Computed values

4H-SiC [#186], nearest-neighbor Sc_Si–O_i pair, 4H polytype, charge +1, C1 but nearly Cs symmetry, local vibrational mode: the highest of 2, mainly a stretch of C-O | PBEsol at r2SCAN's lattice (remark: the ground state's spin is unsure) | ω_harm: 1182 cm^-1
bare anatase TiO2(101), surface Ti atom (bonded to 3 O, and to N of the adsorbate; 0.9 Å above the adsorbate-free surface's top heavy atom) beside the adsorbed product of the step Hf(NMe2)3* → Hf(NMe2)2* + NMe2* (earlier: Hf(NMe2)4 dissociates at its bond to NMe2), coverage 0.86 per nm² | r2SCAN on r2SCAN+rVV10 geometries (remark: the product may have lower forms) | ground-state Bader charge of Ti: 2.14 e
zinc blende AlN co-doped with 25% Zn and 25% Sn on the cation sites, fully relaxed, single Al24Zn12Sn12N48 SQS | r2SCAN+rVV10 | N effective coordination number: 3.8 | d_mean(N), bond length: 1.960 Å
adsorbate-free NiAl(110), ordered monolayer of the carboxylic acid C7H6O2 (R-COOH → RCOO* + ½ H2, R = phenyl), surface density 3.46 molecules per nm², 2 in each cell | BEEF-vdW on rev-vdW-DF2 geometries (remark: not checked against measurements) | monolayer formation energy per molecule from the uncoated substrate and the vapor (negative values favorable): -1.63 eV | work function of the bare surface: 4.89 eV
α-cristobalite SiO2(101) with 4.9 single silanols per nm², etch step (*O)SiF3 + HCl(g) + H2O(g) → *OH + H2O(g) + SiClF3(g) (HCl breaking the last Si-O back bond, with H2O as the proton's relay; once the site has reacted with 2 HF), 1.63 nm² cell | HSE06-D3(BJ)//r2SCAN+rVV10 (remark: r2SCAN+rVV10 missed its lab check on barriers; a higher saddle may lie on the way; a proton is already shared or passed in the adsorbed state; the saddle covers only a later part of the step; the saddle may be that of another motion) | barrier height ΔE‡ above the adsorbed pre-reaction complex: 1.15 eV | overall activation energy (maximum energy rise from any state to any later state, desorption included): 1.64 eV
an O vacancy near the interface of orthorhombic Hf0.5Zr0.5O2(100) on amorphous Al2O3, 0.7 Å into the amorphous Al2O3 from interface 1 | HISS (remark: one site in one model; shallow levels aren't counted; a lower structure may be missing) | equilibrium defect charge state for E_F at the orthorhombic Hf0.5Zr0.5O2 VBM: 2 e | stable charge state (E_F at CBM of orthorhombic Hf0.5Zr0.5O2): 0.00 e
beta-Si3N4, nearest-neighbor C_N–Si_N pair, charge-state-specific ground-state geometry | DD-r2SCAN (remark: the pair may not be bound; not checked against measurements) | P_min (q = -2, E_F at VBM), lowest principal value of the elastic dipole tensor P_ij (P > 0 for expansion): 5.7 eV | middle eigenvalue of the elastic dipole tensor, charge state -2, E_F at the valence band maximum (positive for lattice expansion): 33.3 eV | most positive principal value of the elastic dipole tensor for charge state -2, Fermi level pinned at the VBM (positive for an expansive defect): 41.2 eV
a single Ag adatom on Rh(110) | transition-state theory on PBEsol (remark: the same calculation in r2SCAN+rVV10 missed its lab check on barriers; the prefactor is assumed, and may be tenfold off) | Γ_ex per path for adatom exchange with a surface atom at 25 °C: 1.6e-07 s⁻¹ | Γ_ex per path for adatom exchange with a surface atom at 100 °C: 0.0011 s⁻¹ | Γ_ex per path for adatom exchange with a surface atom at 250 °C: 26 s⁻¹ | Γ_ex per path for adatom exchange with a surface atom at 400 °C: 6800 s⁻¹
SrTiO3 (amorphous), reaction Ti-O + NH3 → Ti-NH2 + H-O of one molecule with one Ti-O bond, at one 1.92 Å bond picked as typical, with the attacked Ti bonded to 5 O, and the leaving O to 3 Ti and 2 Sr at angles of 84°, 92°, 102° and 114° to the bond | PBE0-D3(BJ) on r2SCAN+rVV10 geometries (remark: the same calculation in r2SCAN+rVV10 missed its lab check on reaction energies; a learned potential made the glass; other bonds change too; the search is unsure in glasses with a metal; the attacked bond doesn't fully break) | energy of reaction from the separated gas molecule and glass, negative when energetically favored: 0.96 eV
wurtzite AlN [P63mc], Sb on N's site, net spin 1 μB at charge +1 and 0 μB at charge 0 | HSE06 (remark: such values missed their lab check) | relaxation energy in charge state +1, from the equilibrium geometry of charge state 0: 0.71 eV | Huang–Rhys factor on the q = +1 potential energy surface, starting from the q = 0 structure: 13 | effective harmonic phonon energy of the q = +1 potential energy curve in the +1/0 configuration coordinate diagram: 45 meV | relaxation energy in charge state 0, from the equilibrium geometry of charge state +1: 0.77 eV | Huang–Rhys factor on the q = 0 potential energy surface, starting from the q = +1 structure: 14 | effective harmonic phonon energy of the q = 0 potential energy curve in the +1/0 configuration coordinate diagram: 46 meV
monoclinic HfO2(-111) ALD starting surface with 2.3 terminal hydroxyls and 2.3 bridging hydroxyls (OH) per nm², reaction O-H* + O-Sn(NMe2)3* → (O)2Sn(NMe2)2* + HNMe2 (later ligand exchange; following O-H* + Sn(NMe2)4 → O-Sn(NMe2)3* + HNMe2; the grafted Sn is bonded to two O of the surface), periodic surface cell, 1.31 nm² | RPBE//r2SCAN+rVV10 (remark: r2SCAN+rVV10 missed its lab check on barriers) | barrier height: 1.14 eV | activation energy of the reverse reaction starting from the adsorbed products: 0.74 eV
Rh on 1L 1T-HfS2 (one adsorbed atom) | transition-state theory on HSE06//r2SCAN+rVV10 with r2SCAN+rVV10's prefactor (remark: the same calculation in r2SCAN+rVV10 missed its lab check on barriers) | single-path hopping rate in the most favourable direction at 25 °C: 0.0093 s⁻¹ | single-path hopping rate in the most favourable direction at 100 °C: 7.9 s⁻¹ | single-path hopping rate in the most favourable direction at 250 °C: 17000 s⁻¹ | single-path hopping rate in the most favourable direction at 400 °C: 1.2e+06 s⁻¹
the gas-phase ligand exchange SnH(CH3)3 + AlH3 → SnH2(CH3)2 + AlH2(CH3) | PBE0-D3(BJ)//ωB97X-D3(BJ) (remark: not checked against measurements) | enthalpy of the singlet transition state relative to the separated reactants at 298 K: 11.3 kJ/mol
Ge [#227], periodically ordered alloy containing 1 Al_Ge per 16 Ge lattice sites, modeled as electrically neutral Ge15Al in a F-43m cell | r2SCAN | lattice constant a_avg expressed for the parent unit cell: 5.694 Å
rhombohedral LaAlO3 [#167], Nb_Al | DD-RSH-CAM | luminescence band width at 300 K for capture of a hole by the defect with charge +1: 0.75 eV
bare Ta(110), ordered monolayer of the alcohol C12H26O (R-OH → RO* + ½ H2, R = dodecyl), 4.35 molecules per nm², 1 per cell | rev-vdW-DF2 (remark: not checked against measurements) | monolayer formation energy per molecule from the uncoated substrate and the vapor (negative values favorable): -3.13 eV | reaction energy per unit area relative to the uncoated surface and gas-phase molecules (negative = favorable): -13.6 eV/nm² | work function of the bare surface: 4.98 eV
rutile SnO2, S_O, charge +1, spin 1/2, about C2v symmetry, nucleus: Sn with 5 O at 1.96 to 2.10 Å and 1 S at 2.40 Å, 2.4 Å from the atom with the most spin, mean of 2 alike | PBEsol on HSE06 geometries (remark: this charge is never the stable one; the isotropic part lacks core polarization) | ¹¹⁹Sn isotropic hyperfine parameter: 123 MHz | ¹¹⁹Sn dipolar hyperfine coupling T (A∥ = a_iso + 2T): 3.40 MHz
SiCl3 adsorbed on Si-terminated Mo3Si(110) precovered with 11.8 O per nm², cell cross-section 1.35 nm^2 | rev-vdW-DF2 (remark: this method missed its lab check on clean surfaces; the surface itself rearranges; the layer has a lower arrangement that the search missed) | formation energy (gas-phase references: HCl, SiH4, H2): -3.05 eV
ferroelectric LiNbO3 [#161], Ag_i | r2SCAN with HSE06 band edges (remark: a further charge may be stable; a lower state may be missing; the guest may have taken a host atom's site) | highest stable defect charge state: 5 e
gaseous RhCp(C2H4)(CO), name: carbonyl(cyclopentadienyl)(ethylene)rhodium | binary-encounter-Bethe (BEB) theory on G0W0 levels//ωB97X-D3(BJ) (remark: not checked against measurements) | electron-impact TICS at 8 eV: 0.111 Å² | electron-impact TICS at 10 eV: 1.02 Å² | electron-impact TICS at 12 eV: 2.62 Å² | electron-impact TICS at 15 eV: 5.51 Å² | electron-impact TICS at 20 eV: 11.2 Å² | electron-impact TICS at 30 eV: 19.6 Å²
InN:O (P63mc, [O] = 2.0×10²¹ cm⁻³, 6.25% of N sites), periodic neutral impurities, r2SCAN lattice of the undoped host, spin-orbit coupling neglected | r2SCAN (remark: not checked against measurements) | carrier group velocity at the Fermi surface divided by that of the pristine host band, corrected for the array's zone folding: 1 | band-unfolding weight on the Fermi surface: 94 % | relative O weight in the band's Fermi-surface states: 4.7 % | fraction of the band on the replaced host atom prior to doping, at the Fermi surface: 3.7 %
an O vacancy holding one H in amorphous In-W oxide (In:W = 5:1), charge 0, with H bonded to In at 1.75 Å, In at 2.34 Å, and 2.55 Å from the nearest O | r2SCAN (remark: a learned potential made the glass) | Bader charge on H: -0.41 e
otherwise unpassivated Si(001)-2×1 surface, band of the symmetric Si-H stretch of SiH2 bonded to two Si (one mode per cell) at the reacting site before the step SiH2* → Si* + H2(g) (bridging the two atoms of one dimer (Si and Si)), supercell cross-section 2.4 nm² | r2SCAN+rVV10 (remark: not checked against measurements) | out-of-plane IR intensity per cell: 33 km/mol
niobium grain-boundary diffusion along the CSL Σ5 (210)[001] symmetric tilt boundary in face-centred cubic iridium | PBEsol (remark: the same calculation in r2SCAN missed its lab check) | segregation energy from the energetically most favorable site in bulk iridium (negative if exothermic): -0.27 eV